DFT results

Crystal & Space group & Case & Theory & Remark & Result \\
\hline
RhAl & Pm3̄m, No. 221 & freestanding 1.47-nm-thick (110)-oriented thin film, 7 atomic layers thick, [11̄0] transport direction, T = 300 K & DFT-r2SCAN & not checked against measurements & width-normalized ballistic conductance 6.67 G₀/nm; ballistic electrical conductance divided by cross-section area 0.351 ×10¹⁵ S/m²; specific ballistic conductance (G/A) divided by its bulk value 0.853; electrical conductivity normalized to the bulk value for the same constant relaxation time 0.798 \\
α-Al₂O₃ & R3̄c, No. 167 & Cu replacing Al, charge +1, spin 1/2, about C1 symmetry, nucleus: O with 3 Al at 1.87 to 1.99 Å and 1 Cu at 1.96 Å, 1.96 Å from the atom with the most spin & r2SCAN on HSE06 geometries & in a test radical the isotropic part was over 25% off the all-electron value & isotropic part of the ¹⁷O hyperfine tensor -37.8 MHz; ¹⁷O anisotropic hfi parameter (A∥ − a)/2 -20.8 MHz \\
amorphous In-Ga-Zn oxide (In:Ga:Zn = 2:3:1) & - & O vacancy (charge +1; the missing O was bonded to 1 In and 2 Ga; nearest metals Ga at 1.7 Å, In at 2.1 Å, Ga at 2.3 Å, Ga at 3.2 Å and Ga at 3.7 Å) & DFT-r2SCAN & not checked against measurements; a learned potential made the glass; this form is never the stable one in HSE06 & standard deviation of the full EPR spectrum due to In, Ga and H hyperfine splittings 109.5 mT; root-mean-square width of the entire electron spin resonance spectrum arising from indium, gallium and hydrogen hyperfine interactions (neglecting the nucleus that broadens it most) 39.0 mT; spin PR (fraction of the ~170-atom supercell) 0.034 \\
a free-standing (112) film of 6 cation layers cut from anatase (I41/amd) TiO2 & - & with 1 HF taken up on each face per 29 Å² cell & PBEsol on r2SCAN+rVV10 geometries & not checked against measurements & specific surface energy (mean of both faces, relative to the crystal and free HF at 0 K) 0.06 J/m2; mean HF uptake energy per molecule, relative to the adsorbate-free film (negative if downhill) -1.491 eV \\
aqueous reaction of HF with Si(NH₂)F₂–NH₂ (a molecular model of silicon nitride) to cleave the Si–N linkage & - & associative attack at 1 molar etchant, with 3 more water molecules included explicitly & ωB97M-V/C-PCM//B3LYP-D4 & this method missed its lab check; ωB97M-V's Si-N barriers are far below those from measured etch rates & Δ‡G at 25 °C (greatest increase from the reactants or any preceding local minimum) 49.8 kJ/mol; lg(k/s⁻¹) per bond from Eyring theory at 25 °C and c(etchant) = 1 mol/L 4.1 \\
a Si dangling bond (backed by three Si) near the interface of HfO2/SiO2 on Si(001) & - & 0.6 Å into the Si from interface 4, the lower (001) face of Si against SiO2, total charge 0, reaction: Si• + NH3 → Si-NH2 + H & r2SCAN+rVV10 & one path at one site in one model; the released atom ends up bonded, not free; the bonds that change differ from those named; the products have a lower arrangement; not checked against measurements & ETS − EFS 0.31 eV; reaction energy ΔEr (EFS − EIS) 1.02 eV \\
beta-Si₃N₄ & - & complex formed by B replacing Si and P replacing Si, most stable geometry for each charge state & DFT-HSE06 & the supercell may bias an open shell's anisotropy; its two charges lie on unlike sites or axes; not checked against measurements & defect level E(+1/0) − Ev, hydrostatic strain with ΔV/V₀ = -1.5% 0.291 eV; defect level E(+1/0) − Ev, hydrostatic strain with ΔV/V₀ = +1.5% 0.318 eV; defect level E(+1/0) − Ev, (001) biaxial strain of -2% 0.152 eV; defect level E(+1/0) − Ev in the most stable orientation, uniaxially stressed along [100] to -1% strain 0.278 eV; defect level E(+1/0) − Ev in the most stable orientation, uniaxially stressed along [100] to +1% strain 0.329 eV \\
reaction H2O* + O* → 2 OH* on N-terminated ε-TaN(10-11) & - & - & optB88-vdW//rev-vdW-DF2 & the same calculation in rev-vdW-DF2 missed its lab check & ΔE‡ from the separately adsorbed reactants 0.41 eV \\
reaction RuO(cod)* → Ru(cod)* + O* on Ru(0001) & - & cod: 1,5-cyclooctadiene & harmonic transition-state theory on rev-vdW-DF2 & this method missed its lab check on barriers & base-10 logarithm of the forward reaction rate constant in s⁻¹ at 200 °C 10.1; base-10 logarithm of the forward reaction rate constant in s⁻¹ at 300 °C 10.6; base-10 logarithm of the forward reaction rate constant in s⁻¹ at 400 °C 10.9; base-10 logarithm of the per-site reverse rate constant in s⁻¹ at 300 °C and unit coverages 8.9 \\
SiO₂-covered Si(110) & - & O atom (bonded to 2 Si at 1.63 to 1.67 Å with an angle of 127°; 3.3 Å from the defect's centre; 0.9 Å into the amorphous SiO2 from the interface) at a Si dangling bond (backed by three Si, a centre of the Pb family) (charge 0; spin moment 1 μB; 0.9 Å into the Si from the interface) in a stack & HSE06 ΔSCF & atoms' shifts narrowly missed their lab check; one small model of the interface; the mean of any spin-split line & O 1s core-level shift relative to the same atom in the defect-free structure 0.00 eV \\
aqueous cleavage of the Si-H bond of Si(SiH3)(NH2)(OH)-H (a cluster model of silicon with nitrogen) by HF2⁻ & - & associative attack at 1 molar etchant, with 3 more water molecules included explicitly & r2SCAN-D4/SMD//B3LYP-D4 & this method missed its lab check; probably overstates the barrier, as another protonated group would leave first & Δ‡G at 25 °C (greatest increase from the reactants or any preceding local minimum) 76.4 kJ/mol; lg(k/s⁻¹) per bond from Eyring theory at 25 °C and c(etchant) = 1 mol/L -0.6 \\
amorphous In-Ga-Zn oxide (In:Ga:Zn = 4:2:3) & - & In atom (bonded to 4 O and 1 H; to 5 O without the defect; 1.84 Å from the defect) at interstitial H (charge -1; as H on metal; nearest metals Ga at 1.8 Å, In at 1.8 Å, Zn at 2.5 Å, In at 2.8 Å and Ga at 2.8 Å) & LAK on r2SCAN geometries & such values missed their lab check, which had only other elements; a learned potential made the glass; usually not the lowest form at this charge & C_Q(¹¹⁵In) 267 MHz \\